Computed values

p(2×2) asymmetric-dimer reconstruction of clean Si(100), Nb atom (in Cl2Nb; bonded to 2 Cl, and to 3 Si of the surface) of reacted NbCl5 (split into Cl2Nb (on Si) and 3 × Cl (on Si)), surface concentration Γ = 0.85 nm⁻²
functional: r2SCAN ΔSCF on r2SCAN+rVV10 geometries
remark: its lab check passed, but had no case like this; its calibration, in a metal, may not carry over; other products may be lower; less sure, as electrons probably drifted into a level that the hole pulls down; less sure for a transition metal in a compound
BE(Nb 3d5/2) relative to E_vac of the surface prior to adsorption (single-line experimental calibration): 209.62 eV